Sb2SeCl (#166), temperature: 900 by a constant relaxation time in r²SCAN with spin-orbit coupling => Seebeck coefficient α (no doping, 900 K) -57 μV K⁻¹